Simulation summary

free pair of neutral zinc and technetium atoms, zero of energy at infinitely separated atoms, lowest electronic state obtained
functional: scalar-relativistic Hartree-Fock
remark: not checked against measurements
E_int at R = 0.7 Å: 586.3 eV
E_int at R = 0.8 Å: 344.9 eV
E_int at R = 0.9 Å: 214.2 eV
E_int at R = 1 Å: 137.8 eV
E_int at R = 1.1 Å: 90.47 eV
E_int at R = 1.2 Å: 60.27 eV

the gas-phase reaction WF6 + SiH3OSiOSiH3 → W(SiF(OSiH3)2)F5, second reactant: a molecular model of a twofold Si, which is a silylene; surface modeled: silica
functional: ωB97X-D3(BJ)
ΔS_r(T = 298 K, P = 1 bar): -161.0 J/(mol K)
reaction zero-point energy change ΔE_ZPE: 7.8 kJ/mol

O vacancy holding two H in amorphous Ga-Zn oxide (Ga:Zn = 1:1), site-averaged
functional: HSE06 (relaxed in HSE06) + transition-state theory with r²SCAN prefactors
remark: a learned potential made the glass; not checked against measurements
lg of the lowest-barrier 2 metal–H → metal–H + hydroxyl rate in s⁻¹, 0 charge state, 100 °C: -6.7
lg of the lowest-barrier 2 metal–H → metal–H + hydroxyl rate in s⁻¹, 0 charge state, 250 °C: -1.1
lg of the lowest-barrier 2 metal–H → metal–H + hydroxyl rate in s⁻¹, 0 charge state, 400 °C: 2.1

the aqueous cleavage of the In-N bond of [In(OH)3-NH2]⁻ (a cluster model of InN in an alkali) by water, 3 further explicit waters, in pure water, hydrolysis
functional: ωB97M-V/SMD//B3LYP-D4
remark: this method missed its lab check; the change with temperature is unreliable; the metal has fewer neighbors than in many solids, so may react far more easily than its film; the metal may hold too few waters; ωB97M-V's barriers on metals are below measured ones
effective activation Gibbs energy at 80 °C (maximum rise above the lowest preceding minimum, reactants included): 28.4 kJ/mol
log10 of the per-bond transition state theory rate in s⁻¹ at 80 °C in pure H2O: 8.7
effective activation Gibbs energy at 160 °C (maximum rise above the lowest preceding minimum, reactants included): 28.2 kJ/mol
log10 of the per-bond transition state theory rate in s⁻¹ at 160 °C in pure H2O: 9.6

solid Hf(hmds)(C5H5)Cl2, molecular crystal, space group P-1, 2 formula units per primitive cell, hypothetical packing copied from the Ti analogue
functional: rev-vdW-DF2
ρ: 1.872 g/cm3

clean (110) surface of tungsten, reaction Hf(NMe2)4 → C8H23HfN4* + H* (by C-H scission; Hf(NMe2)4 = tetrakis(dimethylamido)hafnium) at a full inhibitor layer of butanoic acid (bound by nPrCOOH → C4H7O* + O* + ½ H2; 4.0 per nm²), less one molecule per cell,, surface cell area 1.48 nm², p = 10 Pa
functional: transition-state theory on rev-vdW-DF2//r²SCAN+rVV10
remark: not checked against measurements; assumes that the H is carried off; with estimated vibrations
log10 of net reaction events per site per second at 150 °C, disregarding competing reactions: 2.0
log10 of net reaction events per site per second at 250 °C, disregarding competing reactions: 0.3
log10 of net reaction events per site per second at 350 °C, disregarding competing reactions: -0.8

diamond-cubic Ge, substitutional Re, net spin moment: 1 μB for charge 0, 0 μB for charge -1
functional: r²SCAN + one-dimensional multiphonon theory with HSE06 coupling
remark: one charge would lose its carrier to a band; other routes probably dominate; such values missed their lab check badly, and real capture can be far faster
direct multiphonon hole capture cross-section at 300 K, charge state -1: 1e-21 cm²

the gas-phase dissociation La(OH)3 → La(OH)2 + OH
functional: r²SCAN-D4//ωB97X-D3(BJ)
remark: not checked against measurements
BDE(0 K): 5.02 eV